Calculated properties

| Formula | System | Functional | Remark | Zinc-67 quadrupolar coupling C_Q [MHz] |
|---|---|---|---|---|
| amorphous InGaZnO4 cooled from the melt at 3 K/ps | Zn atom (bonded to 4 O; to 5 O without the defect; 3.41 Å from the defect) at interstitial H (charge -1; as a hydroxyl; nearest metals Ga at 2.4 Å, Ga at 2.4 Å, Zn at 2.5 Å, In at 3.1 Å and In at 3.2 Å) | LAK on r2SCAN geometries | such values missed their lab check; a learned potential made the glass; metals trap two of the electrons, and in HSE06 such forms are almost never as stable as charge +1; includes a lasting rearrangement of the glass | 23.8 |